Simulation summary

Formula; Symmetry; Case; Method; Remark; Result
intermediate 2 of the H₃O⁺-assisted Ge-O bond cleavage of Ge(OH)-OGeOH, a cluster model of GeO, by HF in water; -; "3 further explicit waters, etchant at 1 mol/L, its parts already together, associative path; at this point: adduct"; ωB97M-V/SMD//B3LYP-D4; -; "Ge-O Wiberg bond order (bond to the leaving group) 0.70; charge of the central Ge in Knizia's intrinsic atomic orbital scheme 0.95 e; IAO-derived partial atomic charge on the O being displaced -0.88 e; WBI(Ge–F, new bond) 0.54"
otherwise H-covered Ge(001)-2×1; -; reaction GeH3SiH3(g) → GeH2SiH3* + H* (dissociative adsorption) at the two atoms of one dimer (bare Ge and bare Ge), 2.56 nm² cell; rev-vdW-DF2//r2SCAN+rVV10; not checked against measurements; "reactant adsorption energy (negative if bound) -0.49 eV; E(product) − E(separated reactants) -1.61 eV"
bare IrO2(110); -; etch step SF6(g) → 3 F (each on 1 Ir) + SF3 (on 1 O) (SF6 breaking its S-F bond), 1.20 nm² cell; r2SCAN+rVV10; -; zero-point energy change upon adsorption prior to reaction 0.02 eV
cubic Y₂O₃; -; Ge at the Y position next to Ca at the Y position, charge +1, spin 1/2, on the Y site with 6 O at a mean 2.28 Å and the Y site with 6 O at a mean 2.28 Å, about C1 symmetry, nucleus: Y with 6 O at 2.19 to 2.43 Å, 2.29 Å from the atom with the most spin; DD-PBE0 on HSE06 geometries; the isotropic part lacks core polarization; "isotropic part of the ⁸⁹Y hyperfine tensor 6.69 MHz; anisotropic ⁸⁹Y hyperfine parameter b (A∥ = a + 2b) 0.16 MHz"
bare Ru(0001); -; ordered monolayer of the sulfonic acid C6H6O3S (R-SO3H → RSO3* + ½ H2, R = phenyl), 3.97 molecules per nm², 2 per cell; r2SCAN+rVV10 on rev-vdW-DF2 geometries; "this kind of calculation missed its lab check; such changes were mostly too negative"; overlayer-induced change in work function ΔW -2.92 eV
Mo(HBr)(NH)Br₃* → Mo(NH)Br₃* + HBr* on the Mo/N-terminated β-Mo₂N(001) surface; -; -; optB88-vdW//rev-vdW-DF2; "this method puts whole depositions too far uphill; the program warned about an electronic state"; reaction energy with each species adsorbed separately -0.12 eV
bare InAs(110); -; "etch step (*AsF)(*F)2InF → the surface without it + InF3(g) (InF3 leaving; once the site has reacted with 3 F2), 1.57 nm² cell"; HSE06-D3(BJ)//r2SCAN+rVV10; "not checked against measurements; it's only for a move to another site"; ΔE_r for forming the adsorbed products, before they desorb 0.00 eV
zinc-blende GaAs; F-43m; O on As's site next to interstitial H, charge +1, spin 1/2, about Cs symmetry, nucleus: As with 4 Ga at 2.45 to 2.46 Å, 2.45 Å from the atom with the most spin; r2SCAN on HSE06 geometries; this charge is never the stable one; "⁷⁵As nuclear quadrupole coupling constant 12.5 MHz; spin-up minus spin-down electron count in the atom's Voronoi cell 0.044 electrons"
low-density amorphous InGaZnO₄ (4.75 g/cm³); -; "Ga atom (neighbours O at 1.83, 1.84, 1.89 and 1.92 Å; nearest metal In at 3.09 Å; 4.25 Å from the defect) at an O vacancy with one H 4.1 Å away (charge 0; as H on metal; the missing O was bonded to 1 In and 2 Ga; the metals nearest to the vacant site are In at 1.7 Å, Ga at 2.3 Å, Zn at 2.3 Å, Zn at 3.8 Å and Ga at 3.8 Å)"; DFT-r2SCAN; "not checked against measurements; a learned potential made the glass; this method's Ga and In couplings were 30 to 70% too small in two measured radicals; the isotropic part lacks core polarization; this form is never the stable one in HSE06"; "⁶⁹Ga isotropic hyperfine coupling constant 48.4 MHz; smallest-magnitude principal value of the ⁶⁹Ga hyperfine tensor 45.5 MHz; intermediate-magnitude principal component of the gallium-69 hyperfine interaction 45.8 MHz; largest-magnitude principal component of the gallium-69 hyperfine interaction 53.8 MHz"
single Ca atom on freestanding 1T-SnS₂ monolayer with two S vacancies at nearest sites on opposite faces; -; where it lands, in a periodic sheet of 46 atoms; HSE06+rVV10 on r2SCAN+rVV10 geometries; -; "E_HOMO vs. vacuum level on the side with the atom -5.15 eV; LUMO energy relative to the vacuum level on the atom's side -3.75 eV"
atomistic model 3 of SiO₂ on the (001) surface of silicon; -; "O atom (bonded to 2 Si at 1.62 to 1.63 Å with an angle of 137°; 3.5 Å from the defect's centre; 3.0 Å into the amorphous SiO2 from the interface) at a Si dangling bond (backed by three Si, a centre of the Pb family) with added NH2 (charge 0; 0.1 Å into the amorphous SiO2 from the interface) in a stack"; DFT-HSE06; one small model of the interface; q_IAO(O) in the ground state -0.93 e
Ni₂Si; #62; Na at the Ni position, the lowest of the inequivalent sites; PBEsol on r2SCAN geometries; not checked against measurements; solution energy of Na relative to bulk Na and bulk Ni 2.89 eV
gas-phase dissociative ionization e⁻ + AsMe2(NHtBu) → AsMe(NHtBu)⁺ + CH3 + 2 e⁻; -; -; ωB97M-V//ωB97X-D3(BJ); not checked against measurements; thermochemical onset at 0 K 8.92 eV
a single Ni adatom on diamond(111), with one H on each top C atom; -; -; DFT-PBEsol; "the same calculation in r2SCAN+rVV10 missed its lab check on barriers; it has partly or wholly broken a bond of the surface"; lowest-barrier direction's hop activation energy 0.730 eV
2H-MoS₂; -; Mo vacancy defect next to O at the S position, 2H polytype, at the measured lattice, charge -2, C1 symmetry, atom: the defect's O, with 2 Mo as neighbours; DFT-r2SCAN; the structure may be metastable in r2SCAN; "highest local vibrational mode (LVM) frequency with only this atom allowed to move 577 cm-1; single-atom vibrational frequency along the axis of intermediate stiffness with all other atoms frozen 447 cm-1; single-atom vibrational frequency in the softest direction with all other atoms frozen 316 cm-1"
amorphous Ta2O5 with 4.7 OH per nm²; -; "Ti atom (in C4H13N2OTi; bonded to O and 2 N, and to 2 O of the surface) of the adsorbed product of the step O-Ti(NMe2)3* + H2O → O-Ti(NMe2)2(OH)* + HNMe2 (earlier: Ti(NMe2)4 binds at O-H and loses NMe2 as HNMe2), coverage 0.79 per nm²"; HSE06 ΔSCF on r2SCAN+rVV10 geometries; "its lab check passed, but had no case like this; one small patch, and a learned potential made the glass; the surface is metastable, as it has a lower form; its calibration, in a metal, may not carry over; the product may have lower forms; less sure for a transition metal in a compound"; Ti 2p3/2 BE (vs. E_vac of the adsorbate-free surface, one-point calibration to experiment) 461.62 eV
a single W adatom on Ag(111) under 3% of biaxial compression; -; -; transition-state theory on r2SCAN+rVV10; "not checked against measurements; only a scale, as the barrier is under 3 kT"; "hop frequency per pathway in the easiest direction at 25 °C 3.9e+11 s⁻¹; hop frequency per pathway in the easiest direction at 100 °C 4.7e+11 s⁻¹; hop frequency per pathway in the easiest direction at 250 °C 5.9e+11 s⁻¹; hop frequency per pathway in the easiest direction at 400 °C 6.6e+11 s⁻¹"
hydroxylated m-HfO₂(1̄11) (2.3 terminal OH and 2.3 μ-OH per nm²); -; "band of the antisymmetric Hf-O stretch of O bonded to two Hf and Ru (mixed with the antisymmetric Hf-O stretch of O bonded to three Hf and Ru; Ru-C stretch of CH bonded to two C and Ru; one mode per cell) at the reacting site after the step O-H* + RuCp2 → O-Ru(C5H5)* + CpH, 1.3 nm² cell"; r2SCAN+rVV10; the product may have lower forms; "mean bond distance of the stretching bonds 2.063 Å; bond-parallel Cartesian force constant k_∥ between the two bonded atoms 7.2 eV/Å²"
the gas-phase oxidative addition Rh(CH2CHCH2)(CO)2 + HF → RhH(CH2CHCH2)F(CO)2; -; -; ωB97X-D3(BJ); -; "entropy of activation at 298 K and 1 bar (singlet pathway, from separated reactants) -138.1 J/(mol K); change in zero-point energy on going from the free reactants to the singlet transition state -1.3 kJ/mol"
Mo interstitial in a-ZrO₂; -; charge +6, Fermi level at mid-gap, mean over cells' lowest sites; r2SCAN+rVV10 on r2SCAN geometries; "not checked against measurements; a learned potential made the glass"; "solution energy with respect to elemental bulk Mo 0.51 eV; solution energy relative to an isolated Mo atom -5.48 eV"
4H-SiC; P63mc; Al on Si's site next to Si on C's site, on the quasi-cubic site of C and the quasi-cubic site of Si, net spin 0 μB at charge +1 and 1 μB at charge 0; HISS; -; "configuration coordinate displacement ΔQ for the +1/0 transition 1.64 amu^½ Å; maximum displacement of any atom between the q = +1 and q = 0 geometries 0.26 Å"
solid Ni(hfac)2(MeCN)2; -; molecular crystal, space group Cmce, 2 formula units per primitive cell; rev-vdW-DF2; -; "Ni-N bond length (avg.) 2.001 Å; Ni-O bond length (avg.) 2.027 Å; nearest O–H distance between neighboring molecules 2.38 Å; closest approach of carbon atoms in different molecules 3.31 Å; nearest N–C distance between neighboring molecules 3.34 Å; nearest Ni–C distance between neighboring molecules 4.11 Å"
reaction Ni(tmeda)Cl* → NiCl* + tmeda* on Al-terminated Ni2Al3(10-11); -; tmeda: tetramethylethylenediamine; RPBE//rev-vdW-DF2; the saddle is mainly another motion than the bond's breaking; activation energy from the adsorbed reactant 0.60 eV
amorphous oxide with a metal composition of In:Ga:Zn = 2:1:3; -; "Zn atom (bonded to 4 O and 1 H; to 4 O without the defect; 1.80 Å from the defect) at two interstitial H from a split H2 (charge 0; as one H on metal and a hydroxyl; the metals nearest to either H are Zn at 1.7 Å, Zn at 1.8 Å, Zn at 2.2 Å, In at 2.6 Å and In at 2.8 Å)"; HSE06 on r2SCAN geometries; "such values missed their lab check; a learned potential made the glass"; electric quadrupole interaction constant C_Q(⁶⁷Zn) -5.0 MHz
Si; -; Se on a lattice site next to Bi on a lattice site, net spin 0 μB at charge +1 and 1 μB at charge 0; DFT-r2SCAN; "it has rearranged away from the named sites; this method missed its lab check"; "(1+/0) CTL above the VBM 0.66 eV; (1+/0) CTL below the CBM 0.12 eV"
beta-Ga2O3; C2/m; Sr on Ga's site, charge +2, spin 3/2, on the Ga site with 6 O at a mean 2.00 Å, about Cs symmetry, nucleus: O with 2 Ga at 1.87 Å and 1 Sr at 2.34 Å, 3.82 Å from the atom with the most spin; r2SCAN on HSE06 geometries; "a lower, rearranged state exists; a state with opposed spins is lower; the ground state is unsure; in a test radical the isotropic part was over 25% off the all-electron value"; "¹⁷O A_iso -36.5 MHz; ¹⁷O dipolar hyperfine coupling T (A∥ = a_iso + 2T) -26.4 MHz"
amorphous Ga-Zn oxide (Ga:Zn = 5:1); -; "O atom (bonded to 3 Ga; to 4 Ga without the defect; 3.52 Å from the defect) at an O vacancy holding two H (charge +2; as one H on metal and a hydroxyl; the missing O was bonded to 3 Ga; nearest metals Ga at 1.6 Å, Ga at 2.6 Å, Ga at 3.0 Å, Ga at 3.3 Å and Ga at 3.3 Å)"; HSE06 on r2SCAN geometries; "such values missed their lab check; a learned potential made the glass"; C_Q(¹⁷O) 4.54 MHz
bond-breaking step that turns adsorbed Hf(NH₃)Cl₄ into adsorbed Hf(NH₃)Cl₃ plus chlorine adatom on Hf/N-terminated HfN(100); -; -; rev-vdW-DF2; this method missed its lab check; activation energy from the adsorbed reactant 0.93 eV
Pt₂Si; #139; decohesion between adjacent (001) planes, cut between atomic planes 1.49 Å apart, with Si outermost on one side and Pt on the other; DFT-r2SCAN; not checked against measurements; "relaxed work of separation W_sep in the 1×1 surface cell (both surfaces combined) 3.77 J/m^2; ideal work of separation W_sep to create two unrelaxed surfaces 3.93 J/m^2; ideal cleavage strength (rigid separation) 27.3 GPa; separation δ at maximum traction 0.6 Å; rigid W_sep per broken bond 0.64 eV"
AlN; -; Li at the Al position next to B at the Al position, charge 0, spin 1, about C1 symmetry, nucleus: Al with 4 N at 1.87 to 1.91 Å, 3.03 Å from the atom with the most spin; PBEsol on HSE06 geometries; the isotropic part lacks core polarization; "²⁷Al isotropic hyperfine coupling constant -9.19 MHz; ²⁷Al dipolar hyperfine coupling b (A_∥ = a_iso + 2b) 0.43 MHz"
amorphous In2O3; -; "In atom (bonded to 5 O; 2.54 Å from the defect) at interstitial H (charge -1; as a hydroxyl; nearest metals In at 2.5 Å, In at 2.6 Å, In at 2.8 Å, In at 2.8 Å and In at 3.0 Å)"; DFT-r2SCAN; "such values missed their lab check, which had only other elements; a learned potential made the glass; it may ionize in a larger cell; metals trap two of the electrons, and in HSE06 such forms are almost never as stable as charge +1; includes a lasting rearrangement of the glass"; "QCC C_Q for In-115 -231 MHz; electric field gradient asymmetry parameter 0.68"
O vacancy with 2 N in place of 2 O beside it near the interface of orthorhombic HfO2(100) on amorphous SiO2; -; 0.7 Å into the orthorhombic HfO2 from interface 1; DFT-HSE06; "one site in one model; involves a charge at which two N have bonded as N2 or its anion; the defect moves or rebonds away from this site"; "net magnetic moment (spin only) in charge state +3 1 μB; peak single-atom spin from Hirshfeld population analysis, on N, in the +3 charge state 0.40 μB"